At the rev-vdW-DF2 level, the reaction RhCl(CO)2* → RhCl(CO)* + CO* on Si-terminated MnP-type RhSi(011) (axes b < a < c) precovered with 7.6 I per nm² (1.58 nm² surface supercell) (remark: the layer rearranges into a higher form than its reference, and a lower one may exist) shows a Rh-C distance in the transition state (breaking bond) of 3.11 Å, a magnitude of the transition state's imaginary frequency (rigid slab) of 19 cm-1, a net Bader charge on the adsorbate in the transition state of -1.19 e and a zero-point correction to the forward barrier of -0.01 eV. At the rev-vdW-DF2 level, the reaction Rh(CH2CHCHCH2)(Cp)* + H* → Rh(CH2CHCHCH2)* + CpH* on Rh(100) (remark: the saddle is only one stage's, and another may be higher; DFT didn't follow the whole path) shows a Rh-C distance in the transition state (breaking bond) of 2.05 Å, a C-H distance in the transition state (forming bond) of 1.48 Å, a magnitude of the transition state's imaginary frequency (rigid slab) of 920 cm-1, a net Bader charge on the adsorbate in the transition state of -0.18 e and a zero-point correction to the forward barrier of 0.07 eV.